| crystal | space group | system | functional | remark | result |
|---|---|---|---|---|---|
| Ba-W-Cu compound BaWCu₂ | P3̄m1, No. 164 | - | r²SCAN | - | mean atomic volume 24 Å^3/atom |
| strontium aluminum zirconium oxide (Sr₇Al₆ZrO₁₈) | R3̄, No. 148 | - | r²SCAN | - | magnetic moment per atom 0.0 μB/atom |
| Zn₂GeS₄ | I4̄, No. 82 | - | r²SCAN | - | magnetic moment per atom 0.0 μB/atom |
| Mg3TiO5 | Cmcm | - | r²SCAN | - | mean atomic volume 10 Å^3/atom |
| Na₂Nb₂Sb₂O | I4/mmm, No. 139 | - | r²SCAN | the magnetic order is undecided | magnetic moment per atom 0.0 μB/atom |
| AlSeF7 | P1 | no spin | r²SCAN | - | mean atomic volume 15 Å^3/atom |
| Y4TiSb5 | P-3m1 | - | r2SCAN+rVV10 | the magnetic order is undecided | magnetic moment per atom 0.1 μB/atom |
| calcium platinum silicide (Ca₅PtSi₂) | I4/mcm, No. 140 | - | PBEsol | - | magnetic moment per atom 0.0 μB/atom |
| BeAl2GeN4 | Pc | - | r²SCAN | - | density ρ 4.04 g/cc; energy above the lowest-energy combination of other phases 18 meV per atom; E_coh per atom 5.42 eV per atom |
| calcium lanthanum germanide (Ca₂La₃Ge₅) | P6₃/mmc, No. 194 | - | r²SCAN | - | mean atomic volume 29 Å^3/atom |
| Na-Mg-In compound Na₂MgIn₇ | P4̄m2, No. 115 | (110) face | r²SCAN | - | surface formation energy 0.5 J/m^2 |
| LaNbF7 | C2/m | - | r2SCAN+rVV10 | - | magnetic moment per atom 0.0 μB/atom |
| hafnium zirconium tin oxide (HfZrSnO₅) | P2₁/c, No. 14 | - | r2SCAN+rVV10 | - | density ρ 7.13 g/cc; energy above the lowest-energy combination of other phases 35 meV per atom; E_coh per atom 7.00 eV per atom |
| yttrium zirconium nickel silicide (YZrNi₂Si₂) | P6̄m2, No. 187 | - | r²SCAN | - | bulk modulus 135 GPa |
| yttrium gold fluoride (YAuF₆) | P42₁2, No. 90 | - | r²SCAN | - | heat of formation -2.8 eV per atom |
| calcium nickel arsenide (Ca₂NiAs₂) | C2/m, No. 12 | spin-restricted | r²SCAN | - | density ρ 4.59 g/cc; E_coh per atom 3.91 eV per atom; density of states at the Fermi level 0.379 per eV per atom |
| TlAgHgTe2 | Pnma | - | r2SCAN+rVV10 | - | bulk modulus 33 GPa |
| aluminum boride (Al₆B) | R3̄m, No. 166 | - | r²SCAN | - | density ρ 2.81 g/cc; energy above the lowest-energy combination of other phases 32 meV per atom; E_coh per atom 3.95 eV per atom; density of states at the Fermi level 0.30 per eV per atom |
| Cs-Ba-Bi compound CsBaBi | Pnma, No. 62 | (100) face | r2SCAN+rVV10 | - | surface formation energy 0.4 J/m^2 |
| CuF | Pnma | - | r2SCAN+U | - | magnetic moment per atom 0.0 μB/atom |
| Sc16ZnGa7Al8 | Fm-3m | - | r²SCAN | - | magnetic moment per atom 0.0 μB/atom |
| magnesium beryllium hydride (MgBeH₄) | Cmcm, No. 63 | - | r2SCANh | - | theoretical minimum vertical gap between the valence and conduction bands 4.75 eV; density ρ 1.17 g/cc; energy above the lowest-energy combination of other phases 13 meV per atom |
| CaAl2O4 | P21/m | - | r²SCAN | - | rigidity modulus 101 GPa; elastic modulus (E) 252 GPa |
| NaV(PO4)F | Pna21 | - | r2SCAN+U | - | density ρ 3.00 g/cc; energy above the lowest-energy combination of other phases 7 meV per atom |